First-principles data

Formula & Case & Method & Remark & Energy referenced to the polar state [meV per 4-atom cell] \\
\hline
SnS-type monolayer SnS & at +4% strain along the armchair axis with the other axis held, in a form that is relaxed from a start with the two planes slid opposite ways, and the metals close together between the chalcogens, on the polar form's lattice & PBEsol & not checked against measurements & 332.84 \\
monolayer SnSiTe2 in the SnS structure, Si and Te on top, Sn and Te at the bottom & in a form that is relaxed from a start with the two planes slid opposite ways, and the metals close together between the chalcogens, on the polar form's lattice & PBEsol & not checked against measurements & -186.66 \\
an SnS-type monolayer of GeS & at -2% strain along the zigzag axis with the other axis held, in a form that is relaxed from a start with the two planes slid opposite ways, and the metals close together between the chalcogens, on the polar form's lattice & r²SCAN & not checked against measurements & 109.29 \\
SnS-type monolayer Ge2SSe with Ge and S in the upper half and Ge and Se in the lower half & in a form with the polar displacement along the diagonal, on its own relaxed lattice & LDA & not checked against measurements & 13.51 \\
monolayer SiSe in the SnS structure & in a form with the polar displacement along the diagonal, on its own relaxed lattice & r2SCAN+rVV10 & not checked against measurements; the gap closes away from the polar form, so it's sensitive to the k-mesh; the gap closes, so it's sensitive to the k-mesh & 185.57 \\